a-InGaZnO4 model prepared by cooling at 270 K/ps, O atom (bonded to 1 In, 1 Ga and 1 Zn; to 1 In, 1 Ga and 2 Zn without the defect; 2.88 Å from the defect) at interstitial H (charge -1; as H on metal; nearest metals Zn at 1.7 Å, Zn at 1.7 Å, Zn at 2.4 Å, Zn at 2.5 Å and Zn at 3.0 Å) by r2SCAN (remark: not checked against measurements; a learned potential made the glass; usually not the lowest form at this charge; without the cell's charged background, about 0.2 eV higher per unit of positive charge; with the core hole its sign may differ) → O 1s XPS binding energy shift (initial-state approximation) referenced to the mean of all O sites in the defect-free film -0.52 eV, initial-state contribution to the O 1s binding energy shift, referenced to the same atom with no defect present -0.62 eV